Cs$_2$PoBr$_4$Cl$_2$ in I4/mmm, No. 139 by r2SCAN+rVV10 => per-atom electron population of the occupied Cs(5p) states 6.0, centroid of the occupied Cs 5p PDOS (E$_{VBM}$ = 0) -6.57 eV, per-atom electron population of the occupied Po(6p) states 2.6, per-atom electron population of the occupied Br(4p) states 5.5, centroid of the occupied Br 4p PDOS (E$_{VBM}$ = 0) -1.25 eV, per-atom electron population of the occupied Cl(3p) states 5.5
YScRuO6 in P-31c by r²SCAN => per-atom electron population of the occupied O(2p) states 4.8, mean energy of the filled oxygen 2p states measured from the Fermi level -2.80 eV
Rb$_2$LaPaSe$_4$ in P2/m, No. 10 by r2SCAN+rVV10 => per-atom electron population of the occupied Pa(5f) states 1.9, mean energy of the filled protactinium 5f states measured from the Fermi level -0.81 eV, per-atom electron population of the occupied Se(4p) states 4.7, mean energy of the filled selenium 4p states measured from the Fermi level -3.74 eV
Ba3Rh4In4 in I-43m by r²SCAN => per-atom electron population of the occupied In(5p) states 2.3, mean energy of the filled indium 5p states measured from the Fermi level -2.04 eV